Simulation summary

| Formula | Symmetry | Case | Method | Remark | Result |
|---|---|---|---|---|---|
| Al₂InIr₄Sn₃ | #6 | - | PET-OMat-S (machine-learned potential) | - | G_VRH 50.51 GPa; VRH Young's modulus 135.1 GPa; highest Γ-point phonon frequency of the simulation cell 290.2 cm-1; mixing energy relative to Ir₄In₃Sn₃ and Ir₄Al₃Sn₃ in the P2/m structure -4.145 meV atom⁻¹; ν (Hill average) 0.337; speed of sound (longitudinal, polycrystalline) 4.230 km s⁻¹ |
| calcium manganese pyrophosphate | #2 | substitutional Cl impurity at the O site (ClO) (site 7 of 7), 1 out of 28 | PBEsol+DMFT | - | largest long-lived d-shell local moment in the paramagnetic state 4.868 μB; largest unscreened (instantaneous) d-shell local moment 4.881 μB |
| Ba₂InZn | - | (110)-oriented slab, roughly 14 Å in thickness, outermost Ba sites occupied by Ca | PBEsol | - | WF 3.22 eV |
| Al3InSe10 | P1 | - | r2SCAN+D3(BJ) | - | atomic volume 25.9 Å³/atom |
| CsNaO₃Ti | #63 | substitutional Br impurity at the O site (BrO) (6-fold site), 1 out of 24 | LDA | doubtful: it includes the strain energy of another functional's geometry | substitution energy E_sub 4.55 eV |
| As₄AuCu₃Sr₂ | #115 | - | AM05 | - | DOS near E_F (about ±0.4 eV) 0.343 states/eV per atom |
| AuInTe₂ | #121 | - | LDA | doubtful: it includes the strain energy of another functional's geometry | heat of formation -0.12 eV per atom |
| Au3Sn2Bi | P21/m | (010) surface, 4.2 Å film | PBEsol | - | DOS near E_F (about ±0.2 eV) 0.407 states/eV per atom |
| F₁₂NiV₂ | #2 | free-standing 2D crystal, thickness 1 layer | r2SCAN+rVV10 | doubtful | hole effective mass m_h* harmonically averaged over directions 8.258 mₑ |
| Au₃Cu₅ | #65 | neutral Cu-site vacancy (VCu) (site 1 of 3), 32-atom host supercell | HSE12 | - | DOS near E_F (about ±0.4 eV) 0.204 states/eV per atom |
| Zn2Si | Fm-3m | - | PBEsol | - | bulk modulus B_0 83 GPa |
| SnNi2SeS2 | C2/m | - | rev-vdW-DF2 | - | DOS near E_F (about ±0.4 eV) 0.538 states/eV per atom |
| VCr5 | Cmmm | (100) surface, 12.0 Å film | PBEsol | - | DOS near E_F (about ±0.2 eV) 0.786 states/eV per atom |
| Ni2Al5 | C2/c | (001) surface, 6.6 Å film | HSE03 | doubtful: it includes the strain energy of another functional's geometry | surface formation energy 1.56 J m-2 |
| Al₂NbPt₃ | #123 | (101) surface, d_slab = 8.2 Å | r2SCAN | - | average nearest-neighbour interatomic distance 2.564 Å; distance between the top and bottom atomic planes of the slab 7.249 Å; shortest interatomic distance d_min 2.482 Å |
| C₂N₆Nb₃Ti₅ | #6 | substitutional Hf impurity at the Nb site (HfNb) (next to 1 C and 5 N), 1 out of 6 | r2SCAN | - | DOS near E_F (about ±0.4 eV) 0.379 states/eV per atom |